DFT results

CrMo3O12 (space group Pm), +1% axial strain in the [010] direction
functional: HSE
theoretical energy band gap: 2.21 eV

elpasolite CLLC
functional: GW (G₀W₀@PBEsol)
remark: doubtful
theoretical energy band gap: 10.38 eV